DFT results

GaGeO<sub>3</sub> (space group P-31m) by DFT-r2SCAN → critical tensile strain ε<sub>c</sub> at peak stress 16 %, ideal tensile strength in the [001] direction 15.23 GPa
Co<sub>8</sub>Ge (space group I4/mmm) by DFT-r2SCAN → critical tensile strain ε<sub>c</sub> at peak stress 36 %, ideal tensile strength in the [001] direction 32.2 GPa
Sr5Al9 (space group R-3m) by DFT-r2SCAN → critical tensile strain ε<sub>c</sub> at peak stress 12 %, ideal tensile strength in the [001] direction 5.25 GPa
V<sub>4</sub>TaHf (space group F-43m) by DFT-r2SCAN → critical tensile strain ε<sub>c</sub> at peak stress 28 %, ideal strength in ⟨100⟩ tension 25.0 GPa
SnV6O12 (space group R-3) by r2SCAN+U → critical tensile strain ε<sub>c</sub> at peak stress 6 %, ideal tensile strength in the [001] direction 11.9 GPa